Formula & Functional & Volume [Å³ per atom] \\
\hline
B2 lanthanum bismuthide & PBE & 33.2 \\